Calculated properties

At the DFT-LDA level, rhombohedral Au2AgZn (R-3m) (at the lattice parameters of Au2AgAl) shows a density of states within about 0.2 eV of the Fermi level of 0.284 states/eV per atom and a mean Fermi velocity of 10.52 10⁵ m/s.
At the r2SCAN+SOC level, hexagonal Ta4Al3 (P6/mmm) shows a density of states within about 0.2 eV of the Fermi level of 0.709 states/eV per atom.
According to GGA-PBEsol, tetragonal AuNi2Sn (P4/mmm) has a density of states within about 0.2 eV of the Fermi level of 0.596 states/eV per atom, a mean Fermi velocity of 3.714 10⁵ m/s, a shear modulus (Hill average) of 48.62 GPa, a Young's modulus (Hill average) of 133.4 GPa, an elastic constant C11 of 257.3 GPa and an elastic constant C12 of 106.3 GPa.
According to WC, hexagonal ZrTiOSe (P-6m2) has a density of states within about 0.2 eV of the Fermi level of 0.676 states/eV per atom.
According to r²SCAN, orthorhombic Cu3Al5 (Fmm2) has a density of states within about 0.2 eV of the Fermi level of 0.306 states/eV per atom.
At the HSE level, LaSc2Cu (P4mm) shows a density of states within about 0.2 eV of the Fermi level of 1.252 states/eV per atom and a mean Fermi velocity of 1.891 10⁵ m/s.
At the r²SCAN level, tetragonal PdRh2Zn (I-4m2) shows a density of states within about 0.2 eV of the Fermi level of 0.986 states/eV per atom, a mean Fermi velocity of 2.334 10⁵ m/s, a Drude plasma energy (along c) of 2.547 eV, a resistivity times mean free path, ρλ (mean over directions) of 12.53 10⁻¹⁶ Ω m² and a resistivity times mean free path, ρλ (in the basal plane) of 10.28 10⁻¹⁶ Ω m².
At the GGA-PBEsol level, cubic Hf2Ru6B (Fm-3m) (at the lattice parameters of Nb2Ru6B) shows a density of states within about 0.2 eV of the Fermi level of 1.144 states/eV per atom.
At the TPSS level, NbSiP (P4/nmm) (+4.5% shear strain between [001] and [110]) shows a density of states within about 0.2 eV of the Fermi level of 0.189 states/eV per atom, an energy relative to the unstrained cell of 5.178 meV/atom and a shear stress of 3.105 GPa.
At the vdW-DF-cx level, La2IrGaSb (P4/mmm) shows a density of states within about 0.2 eV of the Fermi level of 0.511 states/eV per atom.
According to r²SCAN, Co2HfSi2 (I4/mmm) (+1.5% biaxial strain in the (100) plane, other dimensions held) has a density of states within about 0.2 eV of the Fermi level of 0.440 states/eV per atom, an energy relative to the unstrained cell of 8.584 meV/atom and a mean in-plane stress, positive in tension of 6.780 GPa.
According to HSE, Hf2Mo2C3 (I4/mmm) has a density of states within about 0.2 eV of the Fermi level of 0.362 states/eV per atom.
At the rSCAN level, tetragonal LaCuZnGe2 (I-4m2) shows a density of states within about 0.2 eV of the Fermi level of 0.370 states/eV per atom.
At the r²SCAN level, tetragonal CoFeSb (P4/nmm) shows a density of states within about 0.2 eV of the Fermi level of 0.344 states/eV per atom and a spin polarisation near the Fermi level of -8.86 %.
At the HISS level, L12 MnNi3 (Pm-3m) (-1% uniaxial strain along [001]) (remark: doubtful: the run may have ended in a false, metastable or unconverged electronic or spin state) shows a density of states within about 0.2 eV of the Fermi level of 0.290 states/eV per atom, a spin polarisation near the Fermi level of -26.14 %, an energy relative to the unstrained cell of 0.035 meV/atom and a uniaxial stress, positive in tension of -0.490 GPa.
According to mBEEF, cubic molybdenum diphosphide (MoP2) (Fd-3m) has a density of states within about 0.2 eV of the Fermi level of 0.632 states/eV per atom.